Computed values

Crystal, Space group, Method, Theoretical E_gap [eV]
Li2MgSnTe4, I-42m, G0W0 with spin-orbit coupling, 2.10
Cs3PO4, Pnma, r2SCAN, 4.26